The reaction Ru(chd)(CO)2* + H2 → Ru(chd)(CO)(H2)* + CO (with the co-reactant's H-H bond parted) on amorphous SiO2 with 4.1 OH per nm², carrying the product of Ru(chd)(CO)3 → Ru(chd)(CO)2* + CO (1.45 nm² supercell, gas pressure 10 Pa) was studied in transition-state theory on r²SCAN+rVV10 (remark: not checked against measurements; a higher saddle may lie on the way; one patch of a glass that a learned potential made; the precursor's own reaction is doubtful; the slab has a lower form), where its log₁₀ of the net reaction rate per surface site (s⁻¹) at 150 °C, side reactions ignored equals -13.2, its log₁₀ of the net reaction rate per surface site (s⁻¹) at 250 °C, side reactions ignored equals -10.0, its log₁₀ of the net reaction rate per surface site (s⁻¹) at 350 °C, side reactions ignored equals -7.9 and its log₁₀ of the net reaction rate per surface site (s⁻¹) at 450 °C, side reactions ignored equals -6.3.

Within transition-state theory on HSE06-D3(BJ)//r²SCAN+rVV10, the reaction EtSH → SEt* + H* (by S-H scission; EtSH = ethanethiol) on amorphous Al2O3 with 7.2 OH per nm² (1.11 nm² cell, gas at 10 Pa) (remark: r2SCAN+rVV10 missed its lab check on sticking probabilities; one patch of a glass that a learned potential made; the product can fall back, so it assumes a further step that takes 1 s; the slab has a lower form; with estimated vibrations) is found to have a log₁₀ of the net reaction rate per surface site (s⁻¹) at 150 °C, side reactions ignored of -10.2, a log₁₀ of the net reaction rate per surface site (s⁻¹) at 250 °C, side reactions ignored of -10.9, a log₁₀ of the net reaction rate per surface site (s⁻¹) at 350 °C, side reactions ignored of -11.4 and a log₁₀ of the net reaction rate per surface site (s⁻¹) at 450 °C, side reactions ignored of -11.8.

The reaction [C5HF6O2]* + MoO2Cl2 → Cl* + [C5HF6O2]MoO2Cl at a full inhibitor layer of hexafluoroacetylacetone (enol) (bound by Hhfac + NH2* → C5HO2F6* + NH3; 1.7 per nm²) on amorphous Si$_{3}$N$_{4}$ with surface densities of 4.3 NH$_{2}$ and 4.3 NH per nm² (1.16 nm² supercell, gas pressure 10 Pa) was studied in transition-state theory on rev-vdW-DF2//r²SCAN+rVV10 (remark: not checked against measurements; its edge-sharing tetrahedra may be unusually reactive; one patch of a glass that a learned potential made; the slab has a lower form; with estimated vibrations), where its log₁₀ of the net reaction rate per surface site (s⁻¹) at 250 °C, side reactions ignored equals -14.8, its log₁₀ of the net reaction rate per surface site (s⁻¹) at 400 °C, side reactions ignored equals -11.8 and its log₁₀ of the net reaction rate per surface site (s⁻¹) at 550 °C, side reactions ignored equals -9.8.

Within transition-state theory on r²SCAN+rVV10, the reaction [C5H7O2]* + Zr(NMe2)4 → NMe2* + [C5H7O2]Zr(NMe2)3* (Zr(NMe2)4 = tetrakis(dimethylamido)zirconium) at a full inhibitor layer of acetylacetone (enol) (bound by Hacac → C5H7O2* + ½ H2; 2.7 per nm²) on pristine Cu(111) (1.48 nm² supercell, gas pressure 10 Pa) (remark: not checked against measurements; a product has no bond to the surface, and might desorb; from a constrained structure, not a true saddle; the product can fall back, so it assumes a further step that takes 1 s; with estimated vibrations) is found to have a log₁₀ of the net reaction rate per surface site (s⁻¹) at 150 °C, side reactions ignored of -2.1, a log₁₀ of the net reaction rate per surface site (s⁻¹) at 250 °C, side reactions ignored of -2.9 and a log₁₀ of the net reaction rate per surface site (s⁻¹) at 350 °C, side reactions ignored of -4.1.

Within transition-state theory on rev-vdW-DF2//r²SCAN+rVV10, the reaction Mo(PhEt)2 → C16H19Mo* + H* (by C-H scission; Mo(PhEt)2 = bis(ethylbenzene)molybdenum) at a full inhibitor layer of butanal (bound by butanal → C4H7O* + ½ H2; 4.0 per nm²) on pristine W(110) (1.48 nm² supercell, gas pressure 10 Pa) (remark: not checked against measurements; assumes that the H is carried off; with estimated vibrations) is found to have a log₁₀ of the net reaction rate per surface site (s⁻¹) at 150 °C, side reactions ignored of -17.9, a log₁₀ of the net reaction rate per surface site (s⁻¹) at 250 °C, side reactions ignored of -15.1 and a log₁₀ of the net reaction rate per surface site (s⁻¹) at 350 °C, side reactions ignored of -13.1.

The reaction O-H* + Ru(EtCp)(NC4H4) → O-Ru(NC4H4)* + EtCpH (Ru(EtCp)(NC4H4) = (ethylcyclopentadienyl)(pyrrolyl)ruthenium) on amorphous HfO2 with 6.7 OH per nm² (1.19 nm² cell, gas at 10 Pa) was studied in transition-state theory on optB88-vdW//r²SCAN+rVV10 (remark: r2SCAN+rVV10 missed its lab check on sticking probabilities; one patch of a glass that a learned potential made; with estimated vibrations), where its log₁₀ of the net reaction rate per surface site (s⁻¹) at 150 °C, side reactions ignored equals -14.0, its log₁₀ of the net reaction rate per surface site (s⁻¹) at 250 °C, side reactions ignored equals -8.7, its log₁₀ of the net reaction rate per surface site (s⁻¹) at 350 °C, side reactions ignored equals -5.5 and its log₁₀ of the net reaction rate per surface site (s⁻¹) at 450 °C, side reactions ignored equals -4.6.

Within transition-state theory on rev-vdW-DF2//r²SCAN+rVV10, the reaction CoCp(CO)2 → Co(CO)2* + C5H5* (CoCp(CO)2 = dicarbonyl(cyclopentadienyl)cobalt) on clean TiN(100) (1.16 nm² supercell, gas pressure 10 Pa) (remark: this method missed its lab check on sticking probabilities; a higher saddle may lie on the way; a lower path may exist; the adsorbed molecule has a nearly broken bond; the product can fall back, so it assumes a further step that takes 1 s; the saddle may be that of another motion) is found to have a log₁₀ of the net reaction rate per surface site (s⁻¹) at 150 °C, side reactions ignored of -13.7, a log₁₀ of the net reaction rate per surface site (s⁻¹) at 250 °C, side reactions ignored of -11.1, a log₁₀ of the net reaction rate per surface site (s⁻¹) at 350 °C, side reactions ignored of -9.3 and a log₁₀ of the net reaction rate per surface site (s⁻¹) at 450 °C, side reactions ignored of -8.5.

The reaction MoCl5 → MoCl4* + Cl* at a full inhibitor layer of benzenethiol (bound by PhSH → C6H5* + S* + ½ H2; 2.0 per nm²), less one molecule per cell, on pristine Mo(110) (1.54 nm² supercell, gas pressure 10 Pa) was studied in transition-state theory on rev-vdW-DF2//r²SCAN+rVV10 (remark: not checked against measurements; from a constrained structure, not a true saddle; other bonds change too; the product can fall back, so it assumes a further step that takes 1 s; with estimated vibrations), where its log₁₀ of the net reaction rate per surface site (s⁻¹) at 250 °C, side reactions ignored equals 3.7, its log₁₀ of the net reaction rate per surface site (s⁻¹) at 400 °C, side reactions ignored equals 3.0 and its log₁₀ of the net reaction rate per surface site (s⁻¹) at 550 °C, side reactions ignored equals 2.4.

The reaction O-H* + Hf(NMe2)4 → O-Hf(NMe2)3* + HNMe2 (Hf(NMe2)4 = tetrakis(dimethylamido)hafnium) at a full inhibitor layer of acetylacetone (enol) (bound by Hacac + OH* → C5H7O2* + H2O; 2.0 per nm²) on amorphous TiO2 with 4.1 OH per nm² (1.46 nm² cell, gas at 10 Pa) was studied in transition-state theory on r²SCAN+rVV10 (remark: not checked against measurements; one patch of a glass that a learned potential made; with estimated vibrations), where its log₁₀ of the net reaction rate per surface site (s⁻¹) at 150 °C, side reactions ignored equals -0.8, its log₁₀ of the net reaction rate per surface site (s⁻¹) at 250 °C, side reactions ignored equals -2.0 and its log₁₀ of the net reaction rate per surface site (s⁻¹) at 350 °C, side reactions ignored equals -2.7.

The reaction Mo(NtBu)2(NMe2)* + H2 → MoH(NtBu)2* + HNMe2 on AlN(0001), with NH2 on three in four of the top Al atoms and NH3 on the rest, carrying the product of N-H* + Mo(NtBu)2(NMe2)2 → N-Mo(NtBu)2(NMe2)* + HNMe2 (1.00 nm² cell, gas at 10 Pa) was studied in transition-state theory on optB88-vdW//r²SCAN+rVV10 (remark: not checked against measurements; the adsorbed and transition states count from slightly different forms of the surface; the polar slab has an unscreened field; the precursor's own reaction is doubtful; the reference surface relaxed to a lower form), where its log₁₀ of the net reaction rate per surface site (s⁻¹) at 150 °C, side reactions ignored equals -17.7, its log₁₀ of the net reaction rate per surface site (s⁻¹) at 250 °C, side reactions ignored equals -13.9, its log₁₀ of the net reaction rate per surface site (s⁻¹) at 350 °C, side reactions ignored equals -11.2 and its log₁₀ of the net reaction rate per surface site (s⁻¹) at 450 °C, side reactions ignored equals -9.3.

Within transition-state theory on ωB97M-V//r²SCAN+rVV10, the reaction Si-H* + BCl3 → Si-BCl2* + HCl on (110)-oriented silicon terminated with one hydrogen per topmost surface atom (1.25 nm² supercell, gas pressure 10 Pa) (remark: r2SCAN+rVV10 missed its lab check on sticking probabilities; with estimated vibrations) is found to have a log₁₀ of the net reaction rate per surface site (s⁻¹) at 150 °C, side reactions ignored of -22.9, a log₁₀ of the net reaction rate per surface site (s⁻¹) at 250 °C, side reactions ignored of -18.5, a log₁₀ of the net reaction rate per surface site (s⁻¹) at 350 °C, side reactions ignored of -15.5 and a log₁₀ of the net reaction rate per surface site (s⁻¹) at 450 °C, side reactions ignored of -13.3.

Within transition-state theory on r²SCAN+rVV10, the reaction AlCl3 → AlCl2* + Cl* at a full inhibitor layer of (dimethylamino)trimethylsilane (bound by SiMe3(NMe2) → SiC5H14N* + ½ H2; 1.9 per nm²) on pristine Ru(0001) (1.57 nm² supercell, gas pressure 10 Pa) (remark: not checked against measurements; from a constrained structure, not a true saddle; the inhibitors move aside, over an unknown barrier; the top may be a constrained point on the way into the layer; with estimated vibrations) is found to have a log₁₀ of the net reaction rate per surface site (s⁻¹) at 150 °C, side reactions ignored of -5.7, a log₁₀ of the net reaction rate per surface site (s⁻¹) at 250 °C, side reactions ignored of -2.1 and a log₁₀ of the net reaction rate per surface site (s⁻¹) at 350 °C, side reactions ignored of -0.9.